formula; case; method; Poisson's ratio (Voigt–Reuss–Hill average); longitudinal wave velocity of the polycrystalline aggregate [km/s]; polycrystalline transverse sound velocity [km/s]; Debye temperature from elastic wave velocities [K]; measured
indium phosphide; at 1 GPa; DFT (PBEsol); 0.304; 4.863; 2.579; 293.6; "InP (F-43m) at ambient pressure: transverse speed of sound 3.1 km/s; InP (cubic, F-43m) at ambient pressure: Debye temperature 420 K (300 K); InP (zincblende, F-43m): Poisson's ratio 0.369 (single crystal, 300 K, stress and transverse strain within {111} plane, from measured elastic constants, ultrasonic wave velocities); InP (zincblende, F-43m) at ambient pressure: longitudinal speed of sound 5.13 km/s (300 K)"